First-principles data

SmCuCd (P-62m)
functional: r²SCAN
formation energy: -0.31 eV/atom

rock-salt InSe (Fm-3m), (111) surface
functional: RPBE
surface energy: 0.01 J/m2

chalcopyrite AgAlS2
functional: HSE
formation energy: -0.91 eV/atom

langasite-type Sr3Al3TaSi2O14
functional: r²SCAN
volume: 12.8 Å³/atom

Tb2PdGe2 (C2/m), (001) surface
functional: r²SCAN
surface energy: 1.17 J/m2

(101) NbAl31Bi16Sb16 surface (C2, no. 5)
functional: r²SCAN+rVV10
surface energy: 0.81 J/m2

(201) LaNi4Pt surface (Cmmm, no. 65)
functional: r²SCAN
surface energy: 1.81 J/m2

Cu3Al (Pmmn)
functional: r²SCAN
density: 7.50 g/cm³
energy above competing phases: -2 meV/atom
cohesive energy: 4.02 eV/atom
states at Fermi level: 0.32 per eV per atom

Zn2Ga(BC4N4)3(CN)4 (P3m1, no. 156)
functional: r²SCAN+rVV10
formation energy: 0.25 eV/atom

Zr4CoCu (I422, no. 97)
functional: r²SCAN
shear modulus: 21 GPa
Young's modulus: 60 GPa

(210) TaNiB2 surface (Pnma, no. 62), spin-paired calculation
functional: r²SCAN+rVV10
work function: 4.76 eV

Mg2Nb2O7 (P2_1/c, no. 14)
functional: HSE
calculated least direct gap: 5.51 eV

Be2SnSiAs4 (I-4, no. 82), antimony at the tin position (SbSn)
functional: the study of a defect (r²SCAN, against HSE06's band edges)
defect's formation energy in mid-gap, under the growth that favours it: 0.71 eV
defect's formation energy in mid-gap on its cheapest site, under the growth that favours it: 0.71 eV

Mg2CdSe3 (Cc, no. 9), hydrogen in an interstitial position (H_i)
functional: the study of a defect (r²SCAN+rVV10, against HSE06's band edges)
defect's formation energy in mid-gap, under the growth that favours it: 1.76 eV

(211) antiperovskite Ca3SnO surface (Pm-3m, no. 221)
functional: r²SCAN+rVV10
surface energy: 1.12 J/m2

(0001) Hf2PSe2 surface (R-3m, no. 166)
functional: optB86b-vdW
surface energy: 0.20 J/m2

SrCa7Zn24O32 (P1)
functional: B3LYP
volume: 13.6 Å³/atom

Ag3Au5 (Cmmm, no. 65)
functional: r²SCAN+rVV10
calculated band gap: 0.00 eV

BaCuSeF (P4/nmm), (102) surface
functional: r²SCAN+rVV10
surface energy: 0.58 J/m2

calcite-type ScBO3 (R-3c, no. 167)
functional: HSE
calculated band gap: 6.29 eV

Ti5Al2C3 MAX phase, element: Al, temperature: 1400, vacancies: 4
functional: PET-MAD, by classical dynamics
log10 of Al's tracer diffusion coefficient (or its upper limit) at 1400 K with 4% of its sites empty, in dynamics under a universal potential: -6.52 cm²/s
activation energy of Al's diffusion with 4% of its sites empty, in dynamics under a universal potential: 0.80 eV

B2S2O9 (C2, no. 5)
functional: r²SCAN+rVV10
volume: 10.4 Å³/atom

(001) PrMo2Si2C surface (P4/mmm, no. 123)
functional: r²SCAN
adsorption energy of H by r2SCAN: -0.49 eV
adsorption energy of OH by r2SCAN: -1.554 eV
adsorption energy of H less that of OH by r2SCAN: 1.07 eV

CuCd2BSe4 (I-42m, no. 121)
functional: r²SCAN+rVV10
density: 5.77 g/cm³
energy above competing phases: 83 meV/atom
cohesive energy: 3.37 eV/atom